DFT results

According to r2SCAN-D4//ωB97X-D3(BJ), the reaction NbBr3(g) + e⁻ → NbBr2⁻(g) + Br(g) (remark: not checked against measurements; a ground state's spin is unsure) has a thermochemical threshold energy at 0 K of 2.12 eV.
At the r2SCAN-D4//ωB97X-D3(BJ) level, the gas-phase dissociation iPrCp → C8H10 (SMILES CC(C)C1=CC=C[C]1) + H (parent molecule: isopropylcyclopentadienyl radical) (remark: not checked against measurements) shows a bond dissociation energy at 0 K of 4.67 eV.
According to rev-vdW-DF2, CH3/RhSi(011) adlayer system with Si termination (MnP-type, b < a < c) (periodic surface cell of 1.58 square nanometres) (remark: a forced packing, past saturation) has a work function (11.4 per nm²) of 4.18 eV and a mean Bader charge per adsorbate (11.4 per nm²) of -0.41 e.
At the ωB97M(2)//PBE0-D3(BJ) level, the gas-phase reaction Al(NHtBu)3 → Al(NH2)(NHtBu)2 + Me2C=CH2 (remark: not checked against measurements) shows an activation enthalpy at 298 K (one step) of 278.9 kJ/mol.
According to HSE06-D3(BJ)//r2SCAN+rVV10, a neutral S atom on Si's site in Si(001)-2x1:Cl (2.36 nm² simulation cell) (remark: r2SCAN+rVV10 missed its lab check; its electronic state is in doubt) has a segregation energy from the ninth atomic layer to the top atomic layer, with that site's Cl gone to the gas as ½ Cl2 (negative if favourable) of 0.23 eV.
According to LAK on r2SCAN geometries, a Zn atom (bonded to 4 O; to 5 O without the defect; 2.53 Å from the defect) at an O vacancy (charge +2; the missing O was bonded to 2 In, 1 Ga and 1 Zn; nearest metals In at 2.1 Å, Ga at 2.2 Å, Zn at 2.5 Å, Zn at 3.6 Å and In at 3.6 Å) in In-Ga-Zn oxide (amorphous, 1:3:2 metal atomic ratio) (remark: such values missed their lab check; a learned potential made the glass) has a quadrupole coupling C_Q of ⁶⁷Zn of 17.9 MHz.
According to transition-state theory on ωB97M-V//r2SCAN+rVV10, HfCl4 adsorbed on a full inhibitor layer of acetic acid (bound by AcOH + OH* → C2H3O2* + H2O; 3.4 per nm²), less one molecule per cell, on a-SiO2 with an OH site density of 4.1 sites/nm² (1.45 nm² periodic slab model) (remark: not checked against measurements; one patch of a glass that a learned potential made; the slab has a lower form; with estimated vibrations) has a Arrhenius activation energy of molecular desorption (250 °C) of 1.34 eV, a log10 of the rate constant of molecular desorption in s⁻¹ (150 °C) of 1.7, a log10 of the rate constant of molecular desorption in s⁻¹ (250 °C) of 4.8 and a log10 of the rate constant of molecular desorption in s⁻¹ (350 °C) of 6.8.
According to rev-vdW-DF2, the CH3O(a) → CH3(a) + O(a) step on the C49-TiSi2(021) slab terminated by Si (bulk cell with a < c < b) has a C-O distance in the transition state (breaking bond) of 2.01 Å, a magnitude of the transition state's imaginary frequency (rigid slab) of 488 cm-1, a net Bader charge on the adsorbate in the transition state of -1.12 e and a zero-point correction to the forward barrier of -0.12 eV.
At the PBE0-D3(BJ)/SMD//B3LYP-D4 level, the aqueous cleavage of the Nb-N bond of NbO(OH)2-NHNbO(OH)2 (a cluster model of the oxidised surface of a nitride of Nb) by HCl (3 further explicit waters, etchant at 1 mol/L, its parts already together, a path on which the metal first binds the new group) (remark: this method missed its lab check; no saddle was found, so a constrained structure stands in for it; includes the metal's uptake of water; the metal may hold too few waters; forms with a further bridge, which can be much lower, were left out) shows a Gibbs energy of the second transition state relative to the separated reactants (Nb-N breaks, 25 °C) of -43.4 kJ/mol.
According to RPBE//rev-vdW-DF2, the dissociation of adsorbed MoO(CH3)Cl into adsorbed MoO(CH3) and Cl on Mo(110) (remark: this method puts whole depositions too far uphill) has a reaction energy (each species adsorbed separately) of -0.59 eV.
At the HSE06 on r2SCAN geometries level, a Ga atom (bonded to 6 O at 1.92 to 2.17 Å) in In-Ga-Zn oxide (amorphous, 1:1:2 metal atomic ratio) (defect-free, melt-quenched sample 2) (remark: such values missed their lab check; a learned potential made the glass) shows a quadrupole coupling C_Q of ⁷¹Ga of -8.8 MHz.
At the r2SCAN + Boltzmann transport with a constant relaxation time level, Pd3Be (Cmcm) (r2SCAN structure, axes a < c < b) (remark: this method missed its lab check on Hall coefficients for a constant mean free path) shows an ordinary weak-field Hall coefficient at 295 K (negative if electron-like) (field along a) of -1.84 ×10⁻¹⁰ m³/C, an ordinary weak-field Hall coefficient at 295 K (negative if electron-like) (field along b) of -2.33 ×10⁻¹⁰ m³/C, an ordinary weak-field Hall coefficient at 295 K (negative if electron-like) (field along c) of -1.59 ×10⁻¹⁰ m³/C and an ordinary weak-field Hall coefficient at 295 K (negative if electron-like) (averaged over directions) of -1.92 ×10⁻¹⁰ m³/C.
At the BEEF-vdW on rev-vdW-DF2 geometries level, an ordered monolayer of the thiol C6HF5S (R-SH → RS* + H*, R = pentafluorophenyl, H* on a surface anion) on bare (111)-oriented Cu2O surface (areal density 2.15 nm⁻², 2-molecule supercell) (remark: this kind of calculation missed its lab check; such changes were mostly too negative; a non-stoichiometric surface may be more stable; includes a rearrangement of the surface) shows a change in work function on coating (the step in the vacuum level, with no band bending) of 0.05 eV.
According to r2SCAN+rVV10, the reaction Ca* + F* + SiBr4(g) → CaBr* + SiFBr3(g) at a top Ca atom (originally bonded to 7 F) on CaF2 surface with (111) orientation (in-plane supercell area: 1.52 nm2) (remark: not checked against measurements) has a reaction energy of the ligand's uptake of -0.81 eV.
According to harmonic transition-state theory on optB88-vdW//rev-vdW-DF2, the reaction Si3H8* → SiH3SiH2SiH2* + H* on Si-terminated IrSi(011) (axes b < a < c) (remark: the same calculation in rev-vdW-DF2 missed its lab check on barriers; it probably has a faster way to split; no saddle was found on the path) has a log10 of the reaction probability per collision from the gas (300 °C) of 0.0.
According to r2SCAN+rVV10, the reaction Hf-O + H2 → Hf-H + H-O of one molecule with one Hf-O bond in non-crystalline HfO2 (bare site, one Hf–O bond (1.92 Å, Hf–O–Hf angle 113°) chosen for a low-lying TS, with 7 O around the Hf to be attacked and 2 Hf around the leaving O) (remark: a learned potential made the glass) has a Bader charge of the attacked Hf of 2.59 e and a Bader charge of the leaving O of -1.23 e.